When cubic KO3Ta is calculated with LAK, the theoretical energy gap is 2.79 eV. In the lab, it shows a band gap of 3.6 eV (n-type).
We ran PBE+D3 on In (I4/mmm) (+1.2% uniaxial strain along [100]) (remark: doubtful: the k-mesh, or the interpolation on it, may be too coarse) and found that its elastic strain energy is -0.174 meV atom⁻¹ and its uniaxial stress σ (positive in tension) is 0.045 GPa.
When BaGeF6 (R-3m) is calculated with GW (G0W0 from PBE), the theoretical energy gap is 10.15 eV.
We ran DFT (PBEsol) on cubic BaF2 and found that its Hill shear modulus is 26.05 GPa, its Young's modulus E in the Hill approximation is 68.63 GPa, its elastic constant C11 is 96.83 GPa, its elastic constant C12 is 45.42 GPa, its elastic constant C44 is 26.29 GPa and its largest normal-mode wavenumber at the simulation cell's Brillouin-zone center is 318.9 cm⁻¹. Experiment gives it a shear modulus of 25.5 GPa (298 K, Hill average of single-crystal elastic constants, ultrasonic), a Young's modulus of 65 GPa (cubic, polycrystal, 293 K), a C11 of 90.1 GPa (fluorite, single crystal), a C12 of 41.57 GPa (single crystal, 298 K) and a C44 of 25.3 GPa (frankdicksonite, single crystal, 298 K).
When WTaCSi (P3m1) (on the lattice of WMoCSi) is calculated with WC, the N(E) within ~0.2 eV of EF is 0.627 states/eV per atom and the Fermi velocity averaged over the Fermi surface is 2.920 10⁵ m/s.
We ran DFT (PBEsol) on antifluorite Na2O and found that its a is 5.529 Å, its theoretical density is 2.435 g/cm3, its nearest-neighbor distance averaged over all atoms is 2.394 Å and its average distance from Na to its 4 nearest neighbors is 2.394 Å. In experiments on it, a = 5.55 Å (fluorite, X-ray diffraction) and the density is 2.36 g/cm³.
When 2H-S2Sn (-2% (0001) biaxial strain) is calculated with optB86b-vdW, the volume is 22.5 Å^3/atom.
We ran PW91 on tetragonal beryllium zinc sulfide (BeZnS2) (P-4m2, tetragonal) (+0.5% [100] uniaxial strain) and found that its hole eff. mass (directional harmonic avg.) is 0.447 m_e.
When Ir3Ni (P-6m2) is calculated with PET-OMAD-S (machine-learned potential) (remark: without LO-TO splitting), the highest-frequency Γ mode without LO–TO splitting is 260 cm⁻¹.
We ran DFT-LDA on TiAlN2 (I-42d) (on the lattice of GaAlN2) and found that its N(E) within ~0.2 eV of EF is 0.554 states/eV per atom.
We ran PET-OMAD-S (machine-learned potential) on TaMoN2 (P-6m2) and found that its lowest optical-branch frequency at the BZ center (negative for an imaginary mode) is 105.4 cm⁻¹.
We ran SevenNet-l3i5 (machine-learned potential) on CuWMoAl (F-43m) and found that its formation energy from the elements is 0.13 eV/atom.